Calculated properties

O interstitial defect in a low-density amorphous InGaZnO₄ network (4.75 g cm⁻³), at a site where it rests at charge 0 as a peroxide ion, with O bonded to Ga at 1.90 Å, Ga at 1.95 Å, and O bonded to Zn at 2.07 Å, In at 2.33 Å, Fermi level at the conduction band minimum, against ½O2 | DD-PBE0 (remark: a learned potential made the glass; not checked against measurements, and a related check on crystals missed; one site in one model) | formation energy in charge state 0 1.00 eV | formation energy in charge state -2 -2.39 eV
CHCHC(O)CHC adsorbed on Ru(0001) | rev-vdW-DF2 (remark: this method missed its lab check) | ΔE_f (vs. CH₄(g), H₂O(g), H₂(g)) 4.44 eV
MoCl adsorbed on Mo(110) precovered with 5.3 C per nm², 1.12 nm² cell | RPBE//rev-vdW-DF2 (remark: the same calculation in rev-vdW-DF2 missed its lab check on clean surfaces; the surface itself rearranges; the layer rearranges into a higher form than its reference, and a lower one may exist; the layer has a lower arrangement that the search missed) | formation energy relative to Mo(s), HCl(g) and H₂(g) -1.77 eV | adsorption energy relative to that on the clean surface (positive = destabilized) -1.32 eV
Rh(acac) adsorbed on Rh(211), acac: acetylacetonate | r2SCAN+rVV10//rev-vdW-DF2 (remark: the same calculation in rev-vdW-DF2 missed its lab check; the slab's lower magnetic state isn't used) | formation energy taking Rh(s), CH₄(g), H₂O(g) and H₂(g) as the reference states 4.30 eV